With r²SCAN, of the electrons alone, at long wavelengths, we obtain for tetragonal Na$_{2}$MgSnTe$_{4}$ [#121] a refractive index anisotropy (Δn) of 0.304 and a refraction index of 2.729.
Calculations on rhombohedral Li$_{2}$PbTeO$_{6}$ [#146] (element: Te) with r2SCAN meta-GGA yield a principal EFG component V$_{zz}$ at Te of -0.15 10²¹ V/m² and an EFG asymmetry parameter η at Te of 0.00.
Calculations on RaAuH2 [I4/mcm] with r²SCAN+rVV10 yield a ρ of 9.54 g/cm^3, a signed distance to the hull of all other phases (positive above) of 53 meV per atom, a cohesive energy of 2.96 eV atom⁻¹ and a D(E$_{F}$) of 0.29 per eV per atom.
With r²SCAN+rVV10, we obtain for monoclinic Ti$_{4}$CNF$_{4}$ [#10] a net spin moment of 0.00 Bohr magnetons per atom.
Calculations on K3BAs2 [C2/c] with DD-r²SCANH with spin-orbit coupling yield a minimum direct energy gap less the fundamental gap with the dielectric-dependent hybrid DD-r²SCANH of 0.00 eV.
With r2SCAN meta-GGA, we obtain for tetragonal CaNi$_{2}$Si$_{2}$ [#139] a ρ of 4.69 g/cm^3, a cohesive energy of 4.80 eV atom⁻¹ and a D(E$_{F}$) of 0.54 per eV per atom.
With r2SCAN meta-GGA, we obtain for Li3Cu2P2 [P63mc] a ρ of 3.44 g/cm^3, a cohesive energy of 3.27 eV atom⁻¹ and a D(E$_{F}$) of 0.257 per eV per atom.
Calculations on rhombohedral TaB$_{2}$PO$_{8}$ [#146] with HSE06, on the structure from r²SCAN+rVV10 yield a high-frequency dielectric constant (HSE06) of 2.31.
Calculations on HgZrTeO6 [P312] with r2SCAN meta-GGA yield a shear modulus G of 24 GPa and a Young modulus of 66 GPa.
Calculations on hexagonal CsScO$_{2}$ [#194] (carriers: electrons) with full matrix elements in PBEsol, on HSE06's bands yield a μ$_{n}$ computed using full matrix elements of 72 cm²/Vs.
Calculations on tetragonal Li$_{2}$PdPtH$_{2}$ [#123] with vdW-DF-cx yield a ρ of 8.96 g/cm^3, a signed distance to the hull of all other phases (positive above) of 32 meV per atom and a D(E$_{F}$) of 0.21 per eV per atom.
With PBEsol, harmonic, we obtain for hexagonal LiBeSb [#186] (element: Sb) a lowest zone-centre optic phonon wavenumber calculated with PBEsol (negative when imaginary) of 94 cm-1, a highest zone-centre vibrational frequency in PBEsol neglecting LO–TO splitting of 461 cm-1, a lowest phonon frequency at cell-doubling q-points (PBEsol, negative if imaginary) of 67 cm-1, a largest imaginary phonon frequency from PBEsol (shown as negative, 0 if none) of 0 cm-1, a PBEsol highest phonon frequency ω$_{max}$ of 502 cm-1 and an average phonon frequency (PBEsol) of 270 cm-1.